First-principles data

| compound | space group | experimental value | functional | formation energy [eV/atom] |
|---|---|---|---|---|
| Mg3Cd | P63/mmc | formation enthalpy -22.6 kJ/mol for Mg3Cd (298 K) | BEEF-vdW | -0.06 |
| cubic PbF2 | - | formation enthalpy -675.99 kJ/mol, or -2.3354 eV/atom (beta, 298.15 K) | r2SCAN+D3 | -2.56 |
| zinc arsenide (ZnAs) | Pbca | - | HSE | -0.21 |
| rhodium silicide (Rh2Si) | Pnma | - | rev-vdW-DF2 | -0.70 |